We ran hybrid DFT (HSE06) on interstitial F in amorphous In-Ga-Zn oxide (In:Ga:Zn = 5:1:6) (at a site where it rests at charge -1 as a fluoride ion, with F bonded to Zn at 2.07 Å, Zn at 2.11 Å, In at 2.20 Å, Fermi level at the conduction band minimum, against ½F2) (remark: a learned potential made the glass; not checked against measurements; one site in one model) and found that its energy required to form the defect in charge state -1 is -3.15 eV.